formula & symmetry & system & functional & remark & result \\
\hline
spinel cadmium aluminum oxide & - & at 4 GPa & HSE06 & - & unit-cell parameter a 8.328 Å; density 5.298 g/cm3; ⟨d$_{NN}$⟩ 1.952 Å; mean distance between the aluminum site and the 6 closest atoms 1.928 Å \\
tetragonal La$_{2}$PtAuGa$_{4}$Al$_{8}$ & I4/mmm & - & PBEsol & - & lowest zone-centre optic mode frequency (negative when imaginary) 72.63 cm-1 \\
orthorhombic Y$_{3}$In$_{2}$N$_{5}$ & Immm & - & LDA & doubtful & hole effective mass (harmonic mean over directions) 0.420 m0 \\
γ-Si3N4 & Fd-3m & -0.8% uniaxial strain along [110] & PBEsol & doubtful & hole effective mass (harmonic mean over directions) 0.757 m0 \\
tetragonal CoNi$_{4}$ & I4/mmm & - & PBEsol+SOC & - & DOS near E$_{F}$ (about ±0.2 eV) 1.337 states/eV per atom; maximum spin magnetic moment on a single atom 1.661 μ_B; largest magnitude of the atomic orbital moment μ$_{L}$ 0.076 μ_B \\
rhombohedral HgZn$_{3}$STe$_{3}$ & R3m & +1.5% biaxial strain in the (0001) plane & r2SCAN & - & average volume per atom 28 Å^3/atom \\
orthorhombic WTi$_{2}$IrO$_{8}$ & Cmm2 & at 20 GPa & PBEsol+DMFT & - & largest screened d-shell local moment in the paramagnetic phase 0.057 μ_B; largest instantaneous d-shell magnetic moment 1.200 μ_B; mass enhancement m*/m 1.020 \\
Ti2Ru7 & Fmmm & on the lattice of Ti2Al7 & rMS-RPBEl & - & DOS near E$_{F}$ (about ±0.2 eV) 1.509 states/eV per atom \\